* lithium zinc indium selenide (LiZn$_{2}$InSe$_{4}$) (I$\bar{4}$2m): r2SCAN+rVV10 formation energy -0.92 eV/atom
* CoAs (P63/mmc), (10-10) surface: r2SCAN+rVV10 surface formation energy 1.52 J/m²